Simulation summary

Calculations on a complex of a Zn atom occupying a Ga lattice site and a Mn atom occupying a Ga lattice site in wurtzite gallium nitride (P63mc) (charge 0, spin 3/2, about Cs symmetry, nucleus: Ga with 4 N at 1.91 to 2.00 Å, 3.2 Å from the atom with the most spin, mean of 2 alike) with DD-PBE0 on HSE06 geometries (remark: the isotropic part lacks core polarization) yield an isotropic ⁶⁹Ga hyperfine coupling a of 25.1 MHz and an axial ⁶⁹Ga hyperfine coupling b (A∥ = a + 2b) of 1.59 MHz. With r2SCAN on HSE06 geometries, we obtain for Se on O's site in beta-Ga2O3 (C2/m) (charge +1, spin 1/2, on the O site with 3 Ga at a mean 1.91 Å, about C1 symmetry, nucleus: Ga with 5 O at 1.92 to 2.14 Å and 1 Se at 2.40 Å, 2.4 Å from the atom with the most spin) (remark: this charge is never the stable one; the isotropic part lacks core polarization; in a test radical the isotropic part was over 25% off the all-electron value) an isotropic ⁶⁹Ga hyperfine coupling a of -37.6 MHz and an axial ⁶⁹Ga hyperfine coupling b (A∥ = a + 2b) of 0.48 MHz. Calculations on a complex of H in an interstitial position and a B atom occupying a Ga lattice site in cubic gallium arsenide (charge 0, spin 1/2, about C3v symmetry, nucleus: Ga with 4 As at 2.43 to 2.45 Å, 2.43 Å from the atom with the most spin, mean of 3 alike) with DD-PBE0 on HSE06 geometries (remark: the isotropic part lacks core polarization) yield an isotropic ⁶⁹Ga hyperfine coupling a of -45.8 MHz and an axial ⁶⁹Ga hyperfine coupling b (A∥ = a + 2b) of 0.05 MHz.